Calculated properties

copper cobalt nickel oxide CuCoNiO4 (space group No. 74), O-site Cl (ClO) (next to 1 Co, 1 Cu and 2 Ni), 1 out of 16 by TASK (remark: doubtful: the moment doesn't fit the electron count, so bands are partly filled on this k-mesh) -> total spin moment ms of the cell 18.51 μB, largest on-site spin moment 3.088 μB